{"formula": "ordered In0.4Ga0.4Al0.2Sb(1 0 0)", "sg": "I-4m2, #119", "case": "6.7 Å thick film", "xc": "HSE06", "E_vac − E_VBM [eV]": 4.94}
{"formula": "Li2NbO3", "sg": "C2/m", "case": "Cd substituting for Li (site 3 of 3), 1 in 12", "xc": "TASK", "net spin magnetization integrated over the cell [Bohr magnetons]": 1.001, "maximum local spin moment [Bohr magnetons]": 0.195}
{"formula": "ordered Cs0.5Rb0.5Mg0.5Cd0.5Sb", "sg": "Pmm2, #25", "xc": "HSE06", "V/N [Å³/atom]": 35.9}
{"formula": "BiSbGa2O6", "sg": "Cm", "xc": "MACE-MPA-0 (machine-learned potential)", "maximum zone-centre vibrational frequency of the computational cell [cm^-1]": 655.5}
{"formula": "CaIrInGa2Al(0 0 1)", "sg": "Pmma, #51", "case": "14.2 Å thick film", "xc": "HSE06", "remark": "doubtful: it includes the strain energy of another functional's geometry", "specific surface energy [J m-2]": 1.08}
{"formula": "CoPt3Se8", "sg": "R-3m, #166", "case": "two-dimensional crystal, layer number N = 1", "xc": "r2SCAN+rVV10", "DOS within ~0.2 eV of E_F [states/eV per atom]": 0.671}
{"formula": "Pd2AuSe3", "sg": "P-3m1, #164", "case": "Cu(Au), sublattice concentration 1/6", "xc": "LDA", "DOS within ~0.4 eV of E_F [states/eV per atom]": 0.386}
{"formula": "Ta2WGe6", "sg": "C222, #21", "case": "Bi(Ge) (next to 5 Ge, 2 Ta and 3 W), sublattice concentration 1/24", "xc": "LDA", "DOS within ~0.4 eV of E_F [states/eV per atom]": 0.364}
{"formula": "ordered Hf0.25Zr0.5Ti0.25Te2", "sg": "P2/m, #10", "xc": "r2SCAN+D3(BJ)", "mean interlayer distance [Å]": 6.709}
{"formula": "Pd12AlCd3", "sg": "Im-3m, #229", "xc": "PBEsol", "formation energy per atom [eV/atom]": -0.32}
{"formula": "UPdIn", "sg": "P-62m, #189", "xc": "PBEsol", "formation energy per atom [eV/atom]": -0.13}
{"formula": "TaMo3", "sg": "P4/mmm", "case": "neutral Mo vacancy (site 4 of 4), 32-atom cell", "xc": "r2SCAN", "remark": "doubtful: the result may have an error that comes from the set-up or the analysis", "average outward displacement of the defect's nearest neighbors [Å]": -0.019}
{"formula": "LaCeIr2Ga6", "sg": "Amm2, #38", "xc": "SCAN", "calculated band gap E_g [eV]": 0.00}
{"formula": "V2Ni13(1 0 0)", "sg": "P-1, #2", "case": "8.5 Å thick film", "xc": "LDA", "DOS within ~0.2 eV of E_F [states/eV per atom]": 1.388}
{"formula": "NiAs-type MoN", "sg": "P63/mmc", "xc": "v2-sregTM", "DOS within ~0.4 eV of E_F [states/eV per atom]": 0.485}
{"formula": "YMn2Si2(1 0 0)", "sg": "I4/mmm, #139", "case": "5.8 Å thick film", "xc": "HSE06", "remark": "doubtful", "workfunction [eV]": 3.98}
{"formula": "ScCrO4(1 1 0)", "sg": "I4_1/amd, #141", "case": "4.8 Å thick film", "xc": "r2SCAN", "average nearest-neighbor distance ⟨d_NN⟩ [Å]": 1.750, "extent of the slab's atomic coordinates along the surface normal [Å]": 4.393, "shortest interatomic distance d_min [Å]": 1.649}
{"formula": "Cu3Au-type PtCu3", "case": "Cr(Pt), sublattice concentration 1/8", "xc": "r2SCAN", "near-E_F spin polarization [%]": 6.32, "net spin magnetization integrated over the cell [Bohr magnetons]": 4.621, "maximum local spin moment [Bohr magnetons]": 3.640}
{"formula": "Co2PtPdSi2", "sg": "P-4m2, #115", "xc": "HSE06", "DOS within ~0.4 eV of E_F [states/eV per atom]": 0.318}
{"formula": "La3Ir2PtSn3", "sg": "P31m, #157", "case": "In(Sn), sublattice concentration 1/9", "xc": "HSE06", "remark": "doubtful: it includes the strain energy of another functional's geometry", "substitution energy E_sub [eV]": 0.41}
{"formula": "CsTlZn2Sb2(11-20)", "sg": "P-3m1, #164", "case": "4.5 Å thick film", "xc": "PBEsol", "E_vac − E_VBM [eV]": 3.94}
{"formula": "ordered PtS0.75Te1.25", "sg": "P3m1, #156", "case": "neutral Vac(S) (site 2 of 3), supercell size: 36 atoms", "xc": "HSE06+D3(BJ)", "DOS within ~0.4 eV of E_F [states/eV per atom]": 0.300}
{"formula": "RhCuAl2", "sg": "Cmme, #67", "xc": "LAK", "DOS within ~0.4 eV of E_F [states/eV per atom]": 0.110}
{"formula": "Hf2NbWC4(0 1 0)", "sg": "C2/m, #12", "case": "7.9 Å thick film", "xc": "TASK", "workfunction [eV]": 2.91}